Computed values

Q: What does r²SCAN+D3(BJ) give for Sn3S2Se4 [P-3m1] (P-3m1 ordered phase, 33% dissimilar pairs)?
A: The atomic volume is 25.2 Å³ per atom.